With r²SCAN+rVV10, we obtain for IrNiSi (iridium nickel silicide) in P4/nmm, tetragonal a density of states within about 0.2 eV of the Fermi energy of 0.772 states/eV per atom. Calculations on the (110) surface plane of LaYNiCu intermetallic in F-43m, cubic (7.3 Å slab) with optB88-vdW yield a density of states within about 0.2 eV of the Fermi energy of 0.886 states/eV per atom.